Calculated properties

a collision-limit estimate on ωB97M-V//PBE0-D3(BJ) with Lindemann falloff gives the gas-phase reaction Pt(CH3)3Cp → Pt(CH3)2Cp + CH3 (remark: not checked against measurements) a log10(k_max / s⁻¹) at 300 °C in 100 Pa N2, with k_max an upper bound on the rate constant of -0.8.